{"compound": "zircon-type hafnium(IV) silicate", "system": "vanadium at the hafnium position, charge -2, spin 3/2, about C2v symmetry, nucleus: O with 1 Si at 1.60 Å, 1 V at 2.12 Å and 1 Hf at 2.16 Å, 2.12 Å from the atom with the most spin, mean of 2 alike", "method": "PBEsol on HSE06 geometries", "remark": "the sign means little, as η is near 1", "e²qQ/h for ¹⁷O [MHz]": -2.32}
{"compound": "aqueous reaction SnF₃-OSi(OH)₃ + HCl (Sn–O cleavage, Sn silicate cluster model)", "system": "explicit solvation by 3 extra waters, 1 molar etchant in preassociated form, bond from metal to entering group formed first", "method": "PBE0-D3(BJ)/SMD//B3LYP-D4", "remark": "this method missed its lab check; the metal has fewer neighbors than in many solids, so may react far more easily than its film; the metal may hold too few waters; ωB97M-V's barriers on metals are below measured ones; forms with a further bridge, which can be much lower, were left out", "Gibbs free energy barrier at 25 °C (largest rise from the reactants or any preceding minimum) [kJ/mol]": 53.9, "log10 of the Eyring rate constant per bond (s⁻¹) at 25 °C and 1 M preassociated etchant": 3.3}
{"compound": "MgO(100) with each replaced O exchanged for 2 Cl, 0.7 per nm², starting from the bare surface", "system": "recoil ejection of Cl from the surface, topmost Cl, bonded to 2 Mg atoms of the slab, initial velocity along the outward normal, 1.41 nm² supercell, T = 0 K", "method": "r2SCAN molecular dynamics", "remark": "not checked against measurements; it probably comes clear as an ion, and the cost of making it neutral is counted; from the kinematics of one elastic head-on hit from behind, so not a sputtering threshold", "lowest helium-ion bombardment energy capable of producing the threshold recoil [eV]": 14.2, "lowest neon-ion bombardment energy capable of producing the threshold recoil [eV]": 5.61, "lowest argon-ion bombardment energy capable of producing the threshold recoil [eV]": 5.21, "lowest krypton-ion bombardment energy capable of producing the threshold recoil [eV]": 6.21, "lowest xenon-ion bombardment energy capable of producing the threshold recoil [eV]": 7.75, "threshold electron energy for knock-on ejection [keV]": 77.9}
{"compound": "bare Si0.5Ge0.5(100), with buckled dimers (p(2×2))", "system": "recoil ejection of Ge from the surface, kick along the outward normal to the Ge atom, which has 3 Ge-Ge and 1 Ge-Si bonds to the surface and lies 1.50 Å below the highest atom, 1.22 nm² cell at 0 K, one trajectory after a recoil of 9.73 eV", "method": "r2SCAN molecular dynamics", "elevation of Ge relative to its starting height at an elapsed time of 10.19 fs [Å]": 0.51, "elevation of Ge relative to its starting height at an elapsed time of 21.73 fs [Å]": 1.04, "elevation of Ge relative to its starting height at an elapsed time of 34.34 fs [Å]": 1.57, "elevation of Ge relative to its starting height at an elapsed time of 45.49 fs [Å]": 2.00, "elevation of Ge relative to its starting height at an elapsed time of 59.56 fs [Å]": 2.51, "elevation of Ge relative to its starting height at an elapsed time of 74.88 fs [Å]": 3.02}